Computed values

## GaIn3N6Sc2 [Cm, monoclinic], P-for-N substitution (site 6 of 6), substituted fraction x = 1/24
GGA-PBEsol results
remark: doubtful: the cell isn't fully relaxed
substitution energy: 2.84 eV

## Al2GaIn3P6 [Pm, monoclinic], neutral P vacancy (site 2 of 6), pure-element reservoirs, 24-atom supercell
LAK results
remark: doubtful: it includes the strain energy of another functional's geometry
defect formation energy: 3.16 eV

## AlRh5 [Cmmm, orthorhombic], (010) surface, film 11.4 angstroms in thickness
r²SCAN results
calculated band gap: 0.00 eV

## AuBiIn [P63mc, hexagonal]
HSE results
remark: doubtful: it includes the strain energy of another functional's geometry
energy of formation: -0.06 eV per atom

## MoSCl3 [P-1]
LDA results
largest spin moment on one atom: 0.910 μB

## chalcopyrite silver indium sulfide, Cu-for-Ag substitution, substituted fraction x = 1/8
GGA-PBEsol results
substitution energy: -0.21 eV

## La3FeC3 [Cmcm], (001) surface, 13.6 Å film
HSE results
remark: doubtful
work function: 2.96 eV

## Ba4NiO8Sb [P2/m, monoclinic]
HSE results
remark: doubtful
calculated widest gap near the Fermi level: 1.594 eV

## ordered PtSe0.5S0.5 [P4/mmm, tetragonal]
WC results
remark: doubtful: it includes the strain energy of another functional's geometry
energy of mixing from PtS and PtSe in the Fm-3m structure: 35.21 meV/atom

## HgSe2Sn [R3m, rhombohedral], two-dimensional structure, 2 ML
HSE06+D3(BJ) results
remark: doubtful
electron affinity: 4.11 eV

## ordered W0.75Mo0.25 [P4/mmm, tetragonal], neutral C interstitial, supercell of 32 atoms
r²SCAN results
density of states within about 0.4 eV of the Fermi level: 0.509 states/eV per atom

## Ca4NSb2 [I4/mmm, tetragonal], (100) surface, film 9.5 angstroms in thickness
r²SCAN results
work function: 4.07 eV

## Ir4Pt4Cu3Ni3 [P1]
LDA results
remark: doubtful: it includes the strain energy of another functional's geometry
energy of formation: 0.07 eV per atom

## LT-GePtTi, Cr-for-Ti substitution, dopant: Cr, 25%
HSE results
net spin moment of the cell: 2 μB
largest spin moment on one atom: 3.261 μB

## cubic tantalum carbide, Ga-for-Ta substitution, substituted fraction x = 1/27
HSE results
substitution energy: 3.81 eV

## MoN (molybdenum mononitride) [P3m1, trigonal], Ti-for-Mo substitution, substituted fraction x = 1/18
HSE results
substitution energy: -3.85 eV

## Al2InN4Y [I-4, tetragonal], neutral Y vacancy, supercell of 40 atoms
sX-LDA results
remark: doubtful
calculated widest gap near the Fermi level: 1.374 eV

## MgCN2 [R-3m], Se substituting for N, 1 in 32
r²SCAN results
lattice constant a: 3.301 Å
lattice constant c: 14.26 Å
mean distance from the doped site to its nearest neighbour: 1.721 Å
change in volume per atom: 3.233 %

## NaLi3NpO5 [Cm]
GGA-PBEsol results
net moment: 0.10 μB per atom

## Cl6CsSnY [P312, trigonal], (11-20) surface, film 10.8 angstroms in thickness
r²SCAN results
calculated smallest direct gap: 4.100 eV

## In2Pd [Fm-3m, cubic]
GGA-PBEsol results
volume: 21.4 Å³ per atom

## Ge2Si2Y3 [C2/m, monoclinic], (001) surface, film 6.7 angstroms in thickness
LDA results
work function: 3.06 eV

## Ag6BiMg [P-6m2, hexagonal], Au-for-Ag substitution (site 2 of 2), substituted fraction x = 1/18
r²SCAN results
substitution energy: -0.34 eV

## InSn2 [I4/mmm]
LDA results
density of states within about 0.2 eV of the Fermi level: 0.531 states/eV per atom

## IrRh3 [Pm-3m, cubic], (111) surface, film 4.4 angstroms in thickness
r²SCAN results
surface energy: 2.30 J/m²

## BBiS4Sr [P-1, triclinic], neutral Sr vacancy, pure-element reservoirs, 28-atom supercell
vdW-DF-cx results
remark: doubtful: it includes the strain energy of another functional's geometry
defect formation energy: 6.50 eV

## Heusler Co2FeGe, Re-for-Fe substitution, substituted fraction x = 1/8
GGA-PBEsol results
density of states within about 0.4 eV of the Fermi level: 1.085 states/eV per atom
spin polarisation near the Fermi level: -65.27 %
net spin moment of the cell: 42.08 μB
largest spin moment on one atom: 2.829 μB

## Ga2GeIr4SiSr4 [I4mm, tetragonal]
r²SCAN results
density of states within about 0.4 eV of the Fermi level: 0.451 states/eV per atom
energy of mixing from Sr2Ir2GaGe and Sr2Ir2GaSi in the P4mm structure: -1.033 meV/atom

## Ir2SnU2 [P4/mbm, tetragonal], (100) surface, film 3.8 angstroms in thickness
PBEsol+SOC results
net moment: 0.60 μB per atom

## GaRhU [P-62m, hexagonal], neutral U self-interstitial, supercell of 27 atoms
r²SCAN results
density of states within about 0.4 eV of the Fermi level: 1.052 states/eV per atom
spin polarisation near the Fermi level: 29.97 %
net spin moment of the cell: 13.54 μB
largest spin moment on one atom: 1.842 μB

## AsPd2Te [P21/c, monoclinic], (001) surface, film 8.6 angstroms in thickness
HSE12s results
calculated band gap: 0.00 eV

## TaS2 (tantalum disulfide) [R-3m, rhombohedral], Sc-for-Ta substitution, dopant: Sc, 14.3%
rVV10 results
remark: doubtful: the cells may differ in a second way, such as a distortion that only some of them made, so their differences needn't come from the stated change
density of states within about 0.4 eV of the Fermi level: 0.349 states/eV per atom